DFT results

DFT-PBE gives Co2Pd [P-6m2] a formation enthalpy of 0.08 eV/atom.